Computed values

Formula & System & Method & Remark & Result \\
\hline
amorphous In-Ga-Zn-O (In:Ga:Zn = 2:3:1) & In atom (neighbours O at 2.10, 2.15, 2.18, 2.18, 2.25 and 2.39 Å; nearest metal Ga at 3.07 Å; 4.1 Å from the defect) at an O vacancy holding one H (charge 0; as H on metal; the missing O was bonded to 1 In and 2 Ga; nearest metals In at 2.0 Å, Zn at 2.2 Å, In at 3.1 Å, Ga at 3.2 Å and Ga at 3.2 Å) & LAK on r2SCAN geometries & a learned potential made the glass; this form is never the stable one in HSE06 & atomic s spin population ρ$_{s}$ in the PAW sphere 0.008 electrons; spin-up minus spin-down p occupancy of the atom's PAW sphere 0.004 electrons; on-site d spin population (PAW sphere) 0.001 electrons \\
chlorine interstitial in the subsurface region of NiSi$_{2}$(111) (Si-terminated) & Cl areal density 2.0 nm⁻², energetically preferred site between 2.58 and 5.16 Å deep & rev-vdW-DF2 & this method missed its lab check on pure metals; a whole plane shifted sideways, so it may depend on the slab's size & chlorine incorporation energy for μ_Cl = E(HCl) − ½ E(H$_{2}$) (gas-phase references, negative if exothermic) 5.09 eV; relative energy (on-surface chlorine taken as zero) 6.39 eV \\